First-principles data

We ran phonons alone in PBEsol, with the spins held in order, at 300 K on tetragonal Fe3Co2 [I4/mmm] and found that its ρph(300 K) is 2.44 μΩ-cm and its phonon-limited electron MFP at room temperature is 61.8 nm.

When hexagonal Ti4GaC3 [P63/mmc] is calculated with G0W0@r2SCAN, the τe at 2 eV (G₀W₀) is 9.2 fs, the inelastic mean free path (IMFP) of 2 eV electrons from G₀W₀ is 2.5 nm, the inelastic mean free path (IMFP) of 5 eV electrons from G₀W₀ is 0.5 nm, the inelastic lifetime τ of 2 eV holes in the G0W0 approximation is 12.5 fs and the inelastic scattering length of holes at 2 eV in the G0W0 approximation is 4.3 nm.

When hexagonal Ni5Ge3 [P63/mcm] is calculated with DFT-r2SCAN, the shear elastic modulus is 38 GPa and the Young's modulus E is 106 GPa.

We ran r2SCAN+rVV10 on orthorhombic KLi2Ba3Ag2Po2Te6 [Cmm2] and found that its lowest plasma energy ħω_p over all polarisations is 0.04 eV, its plasma frequency anisotropy ωp,mid/ωp,max along the principal axes is 0.98, its flat-surface absorptance averaged over the solar spectrum is 51 %, its luminous transmittance in daylight (10 nm film) is 86 %, its LSPR quality factor −ε′/ε″ (λ = 633 nm) is 0.00 and its spectral reflectance at 633 nm is 44 %.

When half-Heusler MgAuSn [F-43m] is calculated with r2SCAN+rVV10, the computed band-gap energy is 0.00 eV.

When tetragonal Ba4GaSb3O12 [I41/amd] is calculated with r2SCAN+rVV10, the enthalpy of formation is -2.38 eV/atom.

When tetragonal PdS [P42/mmc] is calculated with DFT-r2SCAN, the total magnetic moment per atom is 0.00 μB/atom.

We ran r2SCAN+rVV10 on tetragonal InGa2P3 [I-4m2] and found that its computed minimum vertical gap between the valence and conduction bands is 1.64 eV.

When orthorhombic AgTe [Pbca] (temperature: 600, bands: hse06, carriers: electrons, doping: 19) is calculated with strained cells' levels (r2SCAN, without spin-orbit coupling), the electron deformation potential is 2.4 eV.

When rhombohedral Ni2PtSn4 [R-3m] (spin-orbit: if heavy) is calculated with the Boltzmann equation for a metal (r2SCAN, scaled by Ziman's formula, with PBEsol's spin-orbit correction), the ρph(77 K) from Ziman's formula (r2SCAN, with any SOC correction) is 1.44 μΩ-cm.

We ran DFT-r2SCAN on hexagonal Sr3Co(CN)3 [P63/m] and found that its enthalpy of formation is -0.73 eV/atom.

When AcMgAl3 [I-4m2] (spin-orbit: if heavy) is calculated with Ziman's formula (on r2SCAN's electron-phonon coupling, with PBEsol's spin-orbit correction), the relative increase in electron-phonon resistivity with temperature at room temperature in r²SCAN (spin-orbit correction included, if any) is 0.374 % per K.